With HSE06 hybrid DFT, we obtain for CrCoO3 (space group Pnma) a Heyd–Scuseria–Ernzerhof (HSE06) energy gap Eg of 0.00 eV. Calculations on Ca2SiB7 (space group Cmmm) with r2SCAN meta-GGA yield an average volume per atom of 11.7 Å³/atom. With r2SCAN meta-GGA, we obtain for (C4H8O2)(Cl2) (space group C2/m) a net spin moment of 0.00 μ_B/atom. Calculations on OsCsO3 (space group P6_3/mmc) with r2SCAN meta-GGA yield a maximum local moment m_max of 0.93 μB, a saturation magnetisation μ_0M_s of 0.00 T and a min(E_non-FM) − EFM of -181 meV per magnetic atom. As measured, MoLi2O4 (R-3) has a density of 3.03 g/cm³ (single crystal). With r2SCAN meta-GGA, we obtain for MoLi2O4 (space group C2) a density of 3.05 g/cm³, a signed distance to the hull of all other phases (positive above) of 36 meV atom⁻¹ and a cohesive energy Ec of 5.16 eV per atom. Calculations on PrN (space group P63/mmc) with DFT (PBE) (remark: 4f moments left out) yield a net spin moment of 0.00 μ_B/atom. With PBE+U, we obtain for Ba2NiSnO6 (space group Fm-3m) an average volume per atom of 14.1 Å³/atom. With HSE06 hybrid DFT, we obtain for BiSr3O3I3 (space group R-3) a calculated band-gap energy of 5.13 eV. With HSE06 hybrid DFT, we obtain for RhTeI (space group C2/m) a calculated band-gap energy of 1.00 eV. Calculations on EuPd2Bi2 (space group P4/nmm) with r2SCAN meta-GGA yield a maximum local moment m_max of 6.90 μB, a saturation magnetisation μ_0M_s of 0.00 T, an absolute spin polarisation at the Fermi level of 0.0 % and a min(E_non-FM) − EFM of -7 meV per magnetic atom. With r2SCAN meta-GGA, we obtain for Ba2OI2 (space group Ibam) a density of 4.95 g/cm³ and a cohesive energy Ec of 4.37 eV per atom. Calculations on ScLu2RbO5 (space group R3m) with r2SCAN+rVV10 yield a density of 7.41 g/cm³, a signed distance to the hull of all other phases (positive above) of 142 meV atom⁻¹ and a cohesive energy Ec of 6.54 eV per atom.